Computed values

[r2SCAN+rVV10] CsSCN (cesium thiocyanate) [Pnma], (201) slab (remark: perhaps lowered by a distortion): surface energy = 0.2 J/m2
[the study of adsorption in HSE06 (starting from r2SCAN+rVV10's structures)] BaPb3O4 (0001) surface [P-3m1] (remark: at this coverage): adsorption energy of H by HSE06 = -0.28 eV
[r2SCAN] wurtzite cadmium oxide: net magnetic moment = 0.0 μB/atom
[r2SCAN] Pb24Ti7SiO40 (100) surface [P1]: surface energy = 0.4 J/m2
[RPBE] Sc5Ga2Sb (001) surface [I4/mcm]: adsorption energy of O by RPBE = -3.319 eV
[RPBE] Mn5Fe5Ga2 [Cm], (100) surface: adsorption energy of C by RPBE = 0.93 eV, adsorption energy of O by RPBE = -0.88 eV, adsorption energy of C less that of O by RPBE = 1.809 eV
[HSE06+D3] Sr2Sn [Pnma]: formation energy = -0.8 eV/atom
[PBEsol] Rh2BiSb (21-30) surface [P-6m2]: surface energy = 1.1 J/m2
[r2SCAN] double perovskite Sr2CaWO6 [P2_1/c]: density = 5.93 g/cm³, energy above competing phases = -38 meV/atom, cohesive energy = 6.13 eV/atom
[r2SCAN] Mn3InC [Pm-3m]: formation energy = -0.1 eV/atom
[the study of doping limits (r2SCAN, against HSE06's band edges)] ZnBe3Te4 [P-43m]: n-type doping limit below the conduction-band bottom = 0.81 eV, p-type doping limit above the valence-band top = -0.78 eV
[r2SCAN+rVV10] Cu2InAlTe4 (102) surface [I-4]: surface energy = 0.5 J/m2
[r2SCAN+U] YCr8Ti7F48 [P-1]: volume = 13 Å³/atom
[r2SCAN] AgZn2InTe4 [I-42m]: formation energy = -0.5 eV/atom
[r2SCAN] SmBi3O6 (100) surface [Pa-3] (remark: 4f levels left out): ionization energy = 4.2 eV
[r2SCAN+rVV10] CaLa2Te4 [I-42d], (100) surface: surface energy = 0.7 J/m2